Calculated properties

YMn6Sn6 (P6/mmm), Fe substituting for Mn, 1 in 18
functional: r2SCAN+rVV10
remark: doubtful: it includes the strain energy of another functional's geometry
substitution energy E_sub: 0.23 eV

Ag1 In5 Te8 (P-42m, tetragonal), I_Te (next to 1 Ag and 2 In), 1/16 substitution
functional: DFT-PBEsol
substitution energy E_sub: -0.01 eV

Pd3 S1 (Cmcm, orthorhombic), P_S, 1/8 substitution
functional: DFT (r2SCAN)
substitution energy E_sub: -0.49 eV

Mo1 N6 Sc5 (C2/m, monoclinic), P_N (site 2 of 2), 1/18 substitution
functional: DFT (LDA)
remark: doubtful: it includes the strain energy of another functional's geometry
substitution energy E_sub: 4.07 eV

rhombohedral LaAlO3 (R-3c, rhombohedral), Nb_La, 1/8 substitution
functional: TM
remark: doubtful: it includes the strain energy of another functional's geometry
substitution energy E_sub: 6.59 eV

B-type Sc2O3 (C2/m), Pb substituting for Sc (site 3 of 3), 1 in 12
functional: DFT (r2SCAN)
substitution energy E_sub: 8.55 eV

In5 P2 Sb3 (Cm, monoclinic), Pb_In (site 3 of 5), 1/15 substitution
functional: hybrid DFT (HSE06)
remark: doubtful: it includes the strain energy of another functional's geometry
substitution energy E_sub: 1.18 eV

Cu1 Ni1 Ti4 (P4/mmm, tetragonal), Co_Ni, 1/4 substitution
functional: r2SCAN+rVV10
substitution energy E_sub: 0.19 eV

3R-CuInO2, Re_In, 1/7 substitution
functional: r2SCAN-L
remark: doubtful: it includes the strain energy of another functional's geometry
substitution energy E_sub: 2.54 eV

tialite (Al2TiO5), Pd_Ti, 1/6 substitution
functional: DFT-PBEsol
substitution energy E_sub: 9.11 eV

hexagonal Mn3Ge (P63/mmc), Sc substituting for Mn, 1 in 18
functional: MACE-MPA-0 (machine-learned potential)
substitution energy E_sub: -0.12 eV

Fe1 Pt1 Ru1 V1 (Pmmm, orthorhombic), Au_Pt, 1/8 substitution
functional: MACE-MPA-0 (machine-learned potential)
substitution energy E_sub: 1.27 eV

Mg1 O10 P2 Sb2 (P1, triclinic), C_P (site 1 of 2), 1/6 substitution
functional: DFT (LDA)
remark: doubtful: it includes the strain energy of another functional's geometry
substitution energy E_sub: 4.57 eV

Ta4MoSe10 (Cm), Sb substituting for Ta (site 3 of 4), 1 in 12
functional: PET-OMAD-S (machine-learned potential)
remark: doubtful: it includes the strain energy of another functional's geometry
substitution energy E_sub: 3.73 eV

4H-SiC (P63mc, hexagonal), S_C (site 1 of 2), 1/16 substitution
functional: WC
remark: doubtful: it includes the strain energy of another functional's geometry
substitution energy E_sub: 2.45 eV

ringwoodite (Mg2SiO4), Te_Mg, 1/8 substitution
functional: DFT-PBEsol
substitution energy E_sub: 7.72 eV

Ag4 Ba2 Bi3 Sb1 (C222, orthorhombic), Pb_Bi (5-fold site), 1/9 substitution
functional: DFT (r2SCAN)
substitution energy E_sub: 0.53 eV

C1 Na1 (Immm, orthorhombic), Ba_Na, 1/16 substitution
functional: r2SCAN+D3(BJ)-ATM
substitution energy E_sub: 0.87 eV

P4 Zr7 (P-1, triclinic), Se_P (site 4 of 4), 1/16 substitution
functional: DFT-PBEsol
substitution energy E_sub: 0.47 eV

Zn2SiO4-II, Pt_Zn, 1/8 substitution
functional: DFT-PBEsol
substitution energy E_sub: 5.47 eV

2H delafossite CuAlO2, Zr_Cu, 1/8 substitution
functional: hybrid DFT (HSE06)
remark: doubtful: it includes the strain energy of another functional's geometry
substitution energy E_sub: 0.99 eV

Ag2 S3 Se1 Sn1 Sr1 (P1, triclinic), Bi_Sn, 1/4 substitution
functional: DFT-PBEsol
substitution energy E_sub: 1.04 eV

rhombohedral Sb2Te3, Ni_Sb, 1/14 substitution
functional: rVV10
remark: doubtful
substitution energy E_sub: 0.95 eV

B20 FeSi, Zn_Si, 1/16 substitution
functional: r2SCAN+rVV10
remark: doubtful: the cells may be in different spin or electronic states, so their differences needn't come from the stated change
substitution energy E_sub: 1.17 eV